Calculated properties

the aqueous equilibrium [Ge(C2H3O2)(OH)5]²⁻ + C2H4O2 ⇌ [Ge(C2H3O2)2(OH)4]²⁻ + H2O, ligand, in any protonation state: acetate by DLPNO-CCSD(T)/CBS//B3LYP-D4 plus ωB97M-V/SMD solvation with no outer waters (remark: not checked against measurements, and ωB97M-V/SMD's mean absolute error on binding constants is 9.3 log units) => decimal logarithm of the equilibrium constant K at 25 °C 4.0
the aqueous equilibrium [Zr(OH)2(H2O)6]²⁺ + C2H6O2 ⇌ [Zr(C2H5O2)(OH)(H2O)5]²⁺ + 2 H2O, ligand, in any protonation state: ethylene glycol by r2SCAN-D4/SMD//B3LYP-D4 with no outer waters (remark: not checked against measurements, and ωB97M-V/SMD's mean absolute error on binding constants is 9.3 log units) => decimal logarithm of the equilibrium constant K at 25 °C 1.9
ligand substitution in aqueous medium ([Mo(OH)₄(H₂O)₂] + C₄H₆O₆ ⇄ [Mo(C₄H₃O₆)(OH)(H₂O)₂] + 3 H₂O), ligand, in any protonation state: L-tartrate by PBE0-D3(BJ)/SMD//B3LYP-D4 with no outer waters (remark: not checked against measurements, and ωB97M-V/SMD's mean absolute error on binding constants is 9.3 log units) => decimal logarithm of the equilibrium constant K at 25 °C 12.2
the aqueous equilibrium [ReO3(OH)(H2O)] + C2H4O2 ⇌ [ReO3(C2H4O2)(OH)] + H2O, ligand, in any protonation state: acetate by DLPNO-CCSD(T)/CBS//B3LYP-D4 plus ωB97M-V/SMD solvation with no outer waters (remark: not checked against measurements, and ωB97M-V/SMD's mean absolute error on binding constants is 9.3 log units) => decimal logarithm of the equilibrium constant K at 25 °C -2.4
the aqueous equilibrium [TeO(OH)2(H2O)2] + C3H4O4 ⇌ [Te(C3H3O4)(OH)3(H2O)] + H2O, ligand, in any protonation state: malonate by ωB97M-V/SMD//B3LYP-D4 with 12 explicit outer waters (remark: not checked against measurements, and ωB97M-V/SMD's mean absolute error on binding constants is 2.5 log units) => decimal logarithm of the equilibrium constant K at 25 °C 2.6, ΔG°_rxn(25 °C) -14.8 kJ mol⁻¹
complex formation in water (C₆H₆O₂ + [Sn(OH)₆]²⁻ → [Sn(C₆H₄O₂)(OH)₄]²⁻ + 2 H₂O), ligand, in any protonation state: catecholate by ωB97M-V/C-PCM//B3LYP-D4 with no outer waters (remark: not checked against measurements, and ωB97M-V/SMD's mean absolute error on binding constants is 9.3 log units) => decimal logarithm of the equilibrium constant K at 25 °C 13.3